First-principles data

Calculations on the V(Hf)–H(i) complex in monoclinic HfO2 with r²SCAN (remark: the host may rearrange around v_Hf(-2)) yield an E_bind (positive = bound) for (V(Hf)-H(i))^{-} formed from V(Hf)^{2-} + H(i)^{+} of 2.05 eV.
With r2SCAN+rVV10, we obtain for PtSrBaGe (space group #160) an energy of exfoliation of 33.8 meV/Å², a layer exfoliation energy (ΔE_exf) of 143 meV per atom, a work function difference ΔΦ between the two faces of the monolayer of 0.03 eV, an overall nucleus-to-nucleus thickness of the 2D sheet of 3.88 Å and a layer strain upon isolation from the bulk of 1.4 %.
Calculations on the V(Sr) defect in Al3Sr3Ge2SbO14 (space group #150) with DD-RSH-CAM (remark: further charges may be stable) yield a (0/-) defect level below the bottom of the conduction band of 5.03 eV, a (-/2-) defect level above the top of the valence band of 3.00 eV and a (-/2-) defect level below the bottom of the conduction band of 4.59 eV.
Calculations on the C(Si)–F(i) complex in quartz (SiO2) (space group #154) with PBE0 (remark: some electrons of C_Si–F_i(-3) may be the host's own; C_Si–F_i(-3) may not be converged; C_Si–F_i can rearrange into a lower defect; some electrons of C_Si(-2) may be the host's own; the host may rearrange around C_Si(-2); F_i can rearrange into a lower defect) yield an E_bind (positive = bound) for (C(Si)-F(i))^{3-} formed from C(Si)^{2-} + F(i)^{-} of -0.70 eV.
Calculations on the Hf(Si) defect in sinoite (Si2ON2) with r2SCAN with HSE06 band edges yield a (+/0) defect level above the top of the valence band of 0.49 eV, a (+/0) defect level below the bottom of the conduction band of 6.11 eV, a (0/2-) defect level above the top of the valence band of 5.48 eV and a (0/2-) defect level below the bottom of the conduction band of 1.13 eV.
Calculations on the F(O) defect in SnO (space group #31) (optimal growth conditions for forming the defect) with r2SCAN+rVV10 with HSE06 band edges yield a midgap formation energy of 0.41 eV.
With HSE06, we obtain for the Mg(Hf)–Y(Hf) complex in ZrHfO4 (space group #7) (alloy with ordered site occupancy) (remark: Mg_Hf–Y_Hf(-3) can rearrange into a lower defect; Mg_Hf–Y_Hf can rearrange into a lower defect) an E_bind (positive = bound) for E_F at midgap of -0.27 eV and an E_bind (positive = bound) for E_F at the CBM of -0.27 eV.
Calculations on the GaIn2Pt2PdZr3 (0 1 0) surface (space group #38) (half a plane of ZrPdGa termination above In) with r²SCAN yield an azimuthally averaged tensile surface stress of 1.5 N/m.
With r2SCAN+rVV10 with HSE06 band edges, we obtain for the N(Te) defect in SbAsTeSe2 (space group #160) (optimal growth conditions for forming the defect) a midgap formation energy of 2.83 eV.
With r2SCAN+rVV10 with HSE06 band edges, we obtain for the Mg(Al) defect in chalcopyrite AlLiTe2 (remark: further charges may be stable) a (0/-) defect level above the top of the valence band of 0.55 eV and a (0/-) defect level below the bottom of the conduction band of 2.53 eV.
With r2SCAN+rVV10, we obtain for the Ca3As2 (10-11) surface (space group #164) (Ca termination above As, from the bulk band edges) an electron affinity (EA) of 1.60 eV.
Calculations on the CrO2F2 (0 0 1) surface (space group #14) (F termination above O, from the bulk band edges) with HSE06 yield an electron affinity (EA) of 5.94 eV.